DFT results

With LDA, we obtain for Na2Sb2Te3Se in Pm a NaSbTe2–NaSbSe2 mixing energy (R-3m endmembers as reference) of 7.477 meV per atom.